DFT results

HISS run on O-vacancy defect with NH added, near the a-HfO2/a-InGaZn4O7 heterointerface, 0.2 Å into the amorphous HfO2 from interface 1 (remark: one site in one model; a metastable level in HSE06; the passivant doesn't stay bonded at the defect; the same calculation in HSE06 missed its lab check) finished: trap energy E_T − E_V for the +1/0 transition, with respect to the a-InGaZn4O7 valence band = 1.24 eV
TASK run on an O vacancy near the interface of amorphous Al2O3 on amorphous InGaZn4O7, 0.4 Å into the amorphous Al2O3 from interface 2 (remark: one site in one model; one charge is only metastable; a nearby site is lower; a lower state of another sort isn't counted; includes a wider rearrangement of the stack; an unsure charge correction; a lower structure may be missing; the same calculation in HSE06 missed its lab check) finished: trap energy E_T − E_V for the +2/+1 transition, with respect to the a-InGaZn4O7 valence band = 2.41 eV